First-principles data

GGA-PBEsol predicts that AgK2I2Br in Immm, orthorhombic has a softest optical mode frequency at q = 0 (negative if unstable) of -58.03 cm⁻¹, a one-third of the trace of the high-frequency dielectric tensor of 3.717 and a zero-frequency electronic refractive index (directional average) of 1.928. GGA-PBEsol gives PtRhCu6 in P4/mmm a softest optical mode frequency at q = 0 (negative if unstable) of 100.8 cm⁻¹, an e-ph resistivity at 300 K (I ∥ ab) of 7.470 micro-ohm cm, a phonon-induced electrical resistivity in the c direction at 300 K of 6.940 micro-ohm cm, an electron-phonon coupling parameter of 0.218 and an average distance an electron travels between collisions at 300 K of 13.34 nm. MACE-MPA-0 (machine-learned potential) gives NaZnCl3 in R-3 (on the lattice of NaMnCl3) a softest optical mode frequency at q = 0 (negative if unstable) of 43.11 cm⁻¹. rVV10 predicts that ZrTiTe4 in C2/m (at 2 GPa) has a softest optical mode frequency at q = 0 (negative if unstable) of 68.03 cm⁻¹. r²SCAN+rVV10 predicts that ZnPb2O2Cl2 in C2/m, monoclinic has a softest optical mode frequency at q = 0 (negative if unstable) of 62.02 cm⁻¹. HSE06+D3 gives LaFClI in R3m a softest optical mode frequency at q = 0 (negative if unstable) of 78.43 cm⁻¹. PET-OMat-S (machine-learned potential) predicts that CsPbSb in R3m has a softest optical mode frequency at q = 0 (negative if unstable) of 46.00 cm⁻¹, a κl,avg (300 K) of 0.674 W/mK, a phonon thermal conductivity perpendicular to the c-axis at 300 K of 0.699 W/mK, a lattice thermal conductivity parallel to c (300 K) of 0.624 W/mK and an average κL at 300 K (isotopically pure) of 0.675 W/mK. DFT-LDA predicts that SnGeSeTe in P4mm has a softest optical mode frequency at q = 0 (negative if unstable) of 37.26 cm⁻¹. PET-OMAD-S (machine-learned potential) predicts that TlCs4I4Cl in I4, tetragonal has a softest optical mode frequency at q = 0 (negative if unstable) of 18.84 cm⁻¹. GGA-PBEsol gives Cs2SiGeH6 in Pm, monoclinic a softest optical mode frequency at q = 0 (negative if unstable) of 34.48 cm⁻¹, a one-third of the trace of the high-frequency dielectric tensor of 3.753 and a zero-frequency electronic refractive index (directional average) of 1.937. HSE gives AlCo2Ge in P4/mmm, tetragonal a softest optical mode frequency at q = 0 (negative if unstable) of 179.3 cm⁻¹. GGA-PBEsol predicts that CdAgCuGeS2Te2 in C2, monoclinic (keeping the CuAgCdSiS2Te2 lattice) has a softest optical mode frequency at q = 0 (negative if unstable) of 13.01 cm⁻¹.